{"compound": "L12 Mn3Rh", "space_group": "Pm-3m", "method": "r²SCAN", "magnetic moment [μB/atom]": 0.97}
{"compound": "Na₂TeO₄", "space_group": "No. 13", "method": "r²SCAN", "magnetic moment [μB/atom]": 0.00}
{"compound": "Nb₂IrPt₂Sn₃", "space_group": "No. 44", "method": "r²SCAN", "magnetic moment [μB/atom]": 0.00}
{"compound": "chalcopyrite BeGeP₂", "method": "r²SCAN", "magnetic moment [μB/atom]": 0.00}